DFT results

* m-HfO2 (100) slab in vacuum (P21/c, 6 cation layers), with 1 HF taken up on each face per 27 Å² cell: r2SCAN+rVV10 (remark: not checked against measurements) mean metal–ligand bond distance ⟨d⟩ in metal layer 1 numbered from the surface and averaged over the two faces 2.087 Å, mean metal–ligand bond distance ⟨d⟩ in metal layer 2 numbered from the surface and averaged over the two faces 2.124 Å, mean metal–ligand bond distance ⟨d⟩ in metal layer 3 numbered from the surface and averaged over the two faces 2.125 Å
* m-ZrO2 (100) slab in vacuum (P21/c, 6 cation layers), with 2 HCl taken up on each face per 28 Å² cell: r2SCAN+rVV10 (remark: not checked against measurements) mean metal–ligand bond distance ⟨d⟩ in metal layer 1 numbered from the surface and averaged over the two faces 2.230 Å, mean metal–ligand bond distance ⟨d⟩ in metal layer 2 numbered from the surface and averaged over the two faces 2.145 Å, mean metal–ligand bond distance ⟨d⟩ in metal layer 3 numbered from the surface and averaged over the two faces 2.144 Å